{"formula": "CuZr2AsP", "sg": "P3m1", "case": "4/4 superlattice", "xc": "optB88-vdW", "electronic density of states near the Fermi level (within about 0.4 eV) [states/eV per atom]": 0.456}
{"formula": "Ga4InAlAu2La2", "sg": "Pmm2", "case": "2/2 superlattice", "xc": "HSE06", "electronic density of states near the Fermi level (within about 0.4 eV) [states/eV per atom]": 0.228}
{"formula": "Cs3RbK2Bi2", "sg": "P3m1", "xc": "PBEsol", "electronic density of states near the Fermi level (within about 0.4 eV) [states/eV per atom]": 0.788}
{"formula": "intermetallic PtAuNiGa", "sg": "P4/mmm", "case": "2/2 superlattice", "xc": "LDA", "remark": "doubtful", "electronic density of states near the Fermi level (within about 0.4 eV) [states/eV per atom]": 0.714}
{"formula": "L12 Co3Ti", "xc": "SOGGA", "electronic density of states near the Fermi level (within about 0.4 eV) [states/eV per atom]": 1.250, "spin polarisation near the Fermi level [%]": -42.68, "maximum local spin moment [μB]": 0.933}
{"formula": "Ir4SiGe", "sg": "Pmc2_1", "case": "1/1 superlattice", "xc": "MS1", "electronic density of states near the Fermi level (within about 0.4 eV) [states/eV per atom]": 0.502}
{"formula": "Sc2Ir4SnGe", "sg": "P4/nmm", "case": "2 + 2 superlattice", "xc": "PBEsol", "remark": "doubtful: the k-mesh, or the interpolation on it, may be too coarse", "electronic density of states near the Fermi level (within about 0.4 eV) [states/eV per atom]": 0.197}
{"formula": "intermetallic TiAu2", "sg": "I4/mmm", "xc": "PBEsol", "electronic density of states near the Fermi level (within about 0.4 eV) [states/eV per atom]": 0.694, "spin polarisation near the Fermi level [%]": 20.22, "maximum local spin moment [μB]": 0.206}
{"formula": "MoWGe4", "sg": "Cmmm", "case": "1 + 1 superlattice", "xc": "PBEsol", "electronic density of states near the Fermi level (within about 0.4 eV) [states/eV per atom]": 0.271}
{"formula": "WMoVSi3C6", "sg": "P3m1", "case": "1/1 superlattice", "xc": "LDA", "electronic density of states near the Fermi level (within about 0.4 eV) [states/eV per atom]": 0.444}
{"formula": "CaUSi4", "sg": "Pmma", "case": "2 + 2 superlattice", "xc": "PBEsol+SOC", "remark": "not the ground state", "electronic density of states near the Fermi level (within about 0.4 eV) [states/eV per atom]": 1.035, "maximum local spin moment [μB]": 0.943, "maximum magnitude of the site-projected orbital moment [μB]": 1.228}
{"formula": "mercury tin selenide HgSnSe", "sg": "Cmme", "xc": "PBEsol", "electronic density of states near the Fermi level (within about 0.4 eV) [states/eV per atom]": 0.177}